a-InGaZnO₄, In atom (neighbours O at 2.12, 2.15, 2.17, 2.17 and 2.31 Å; nearest metal Zn at 3.09 Å; 4.99 Å from the defect) at an O vacancy (charge +1; the missing O was bonded to 2 In and 1 Ga; nearest metals Ga at 1.9 Å, In at 2.1 Å, In at 3.0 Å, Ga at 3.7 Å and Ga at 3.7 Å); LAK on r2SCAN geometries (remark: a learned potential made the glass; it may ionize in a larger cell; this form is never the stable one in HSE06); s contribution to the local spin moment in the PAW sphere: 0.007 electrons; p-electron spin moment of the atom within its PAW sphere: 0.002 electrons; d-projected spin population within the atomic PAW sphere: 0.001 electrons
amorphous In-Ga-Zn oxide (In:Ga:Zn = 5:1:3), O atom (neighbours In at 2.00 Å (which has 5 O), In at 2.04 Å (5 O), In at 2.09 Å (6 O); 2.96 Å from the defect) at an O vacancy (charge +1; the missing O was bonded to 3 In and 1 Zn; nearest metals Zn at 1.8 Å, In at 2.2 Å, In at 2.3 Å, In at 2.5 Å and In at 3.6 Å); DFT-r2SCAN (remark: a learned potential made the glass; it may ionize in a larger cell; this form is never the stable one in HSE06); s contribution to the local spin moment in the PAW sphere: 0.004 electrons; p-electron spin moment of the atom within its PAW sphere: 0.042 electrons
amorphous In-Ga-Zn oxide (In:Ga:Zn = 1:2:1), Ga atom (neighbours O at 1.86, 1.97 and 1.99 Å; nearest metal Zn at 3.16 Å; 1.67 Å from the defect) with the most spin in its sphere at an O vacancy (charge +1; the missing O was bonded to 3 Ga; nearest metals Ga at 1.7 Å, Ga at 2.7 Å, Ga at 3.2 Å, Zn at 3.3 Å and Zn at 3.4 Å); DFT-r2SCAN (remark: a learned potential made the glass; this form is never the stable one in HSE06); s contribution to the local spin moment in the PAW sphere: 0.193 electrons; p-electron spin moment of the atom within its PAW sphere: 0.113 electrons; d-projected spin population within the atomic PAW sphere: 0.001 electrons
amorphous indium gallium zinc oxide with an atomic ratio of In:Ga:Zn = 10:1:1, In atom (neighbours O at 2.06, 2.09, 2.10 and 2.18 Å; nearest metal In at 3.20 Å; 2.05 Å from the defect) at an O vacancy (charge +1; the missing O was bonded to 3 In; nearest metals In at 1.7 Å, In at 2.1 Å, In at 2.7 Å, In at 3.0 Å and In at 3.5 Å); DFT-r2SCAN (remark: a learned potential made the glass; the structure isn't a minimum in HSE06; this form is never the stable one in HSE06); s contribution to the local spin moment in the PAW sphere: 0.012 electrons; p-electron spin moment of the atom within its PAW sphere: 0.030 electrons; d-projected spin population within the atomic PAW sphere: 0.013 electrons
amorphous indium gallium zinc oxide with an atomic ratio of In:Ga:Zn = 1:1:2, In atom (neighbours O at 2.11, 2.16, 2.20, 2.25, 2.25 and 2.26 Å; nearest metal Zn at 3.03 Å; 4.66 Å from the defect) at an O vacancy (charge +1; the missing O was bonded to 1 In, 1 Ga and 2 Zn; nearest metals Ga at 1.7 Å, Zn at 2.2 Å, In at 2.4 Å, Zn at 2.9 Å and Ga at 3.2 Å); DFT-r2SCAN (remark: a learned potential made the glass; this form is never the stable one in HSE06); s contribution to the local spin moment in the PAW sphere: 0.002 electrons; p-electron spin moment of the atom within its PAW sphere: 0.002 electrons; d-projected spin population within the atomic PAW sphere: 0.001 electrons
a-GaZnO (Ga:Zn = 2:1), H atom (neighbours Ga at 1.68 Å (which has 4 O), Ga at 1.68 Å (4 O); nearest O at 2.39 and 2.55 Å) at an O vacancy holding one H (charge 0; as H on metal; the missing O was bonded to 3 Ga; nearest metals Ga at 1.5 Å, Ga at 2.0 Å, Ga at 2.7 Å, Zn at 2.8 Å and Zn at 3.4 Å); DFT-r2SCAN (remark: a learned potential made the glass; this form is never the stable one in HSE06); s contribution to the local spin moment in the PAW sphere: 0.002 electrons
amorphous In-Ga-Zn oxide (In:Ga:Zn = 1:3:6), Zn atom (neighbours O at 1.88, 1.97 and 1.99 Å; nearest metal Zn at 2.84 Å; 2.11 Å from the defect) at an O vacancy (charge +1; the missing O was bonded to 4 Zn; nearest metals Zn at 1.8 Å, Zn at 2.1 Å, Zn at 2.7 Å, Zn at 2.8 Å and Ga at 3.5 Å); DFT-r2SCAN (remark: a learned potential made the glass; this form is never the stable one in HSE06); s contribution to the local spin moment in the PAW sphere: 0.047 electrons; p-electron spin moment of the atom within its PAW sphere: 0.050 electrons; d-projected spin population within the atomic PAW sphere: 0.008 electrons
a-InGaO (In:Ga = 1:2), In atom (neighbours O at 2.11, 2.15, 2.21, 2.23, 2.24 and 2.26 Å; nearest metal Ga at 2.96 Å; 4.46 Å from the defect) at an O vacancy holding two H (charge +1; as H2; the missing O was bonded to 4 Ga; nearest metals Ga at 1.9 Å, Ga at 2.2 Å, Ga at 2.3 Å, Ga at 2.3 Å and Ga at 3.3 Å); DFT-r2SCAN (remark: a learned potential made the glass; this form is never the stable one in HSE06); s contribution to the local spin moment in the PAW sphere: 0.001 electrons; p-electron spin moment of the atom within its PAW sphere: 0.001 electrons; d-projected spin population within the atomic PAW sphere: 0.001 electrons